According to harmonic transition-state theory on r2SCAN+rVV10//rev-vdW-DF2, the reaction Ir(C2H4)2(acac)* → Ir(CH3C(O)CC(CH3)O)(C2H4)2* + H* on Ir(111) precovered with 7.4 O per nm² (1.61 nm² cell, acac: acetylacetonate) (remark: the same calculation in rev-vdW-DF2 missed its lab check on clean surfaces' barriers; may be too fast, as any rise to the separated fragments isn't counted) has a log10 of the forward rate constant in s⁻¹ at 200 °C of 0.0, a log10 of the forward rate constant in s⁻¹ at 300 °C of 2.5, a log10 of the forward rate constant in s⁻¹ at 400 °C of 4.2 and a log10 of the reactive sticking coefficient at 300 °C, neglecting site blocking by the layer of -0.1. According to r2SCAN on HSE06 geometries, a manganese-for-magnesium substitution in MgO (magnesia) in #225 (charge +1, spin 2, about D4h symmetry, nucleus: Mn with 6 O at 1.98 to 2.17 Å, part of the defect and with the most spin) (remark: transition-metal guests' couplings missed their lab check; the orbital term is left out, and may be large) has an A_iso(⁵⁵Mn) of -103 MHz and an axial hyperfine constant b(⁵⁵Mn) (A∥ = A_iso + 2b) of 30.3 MHz.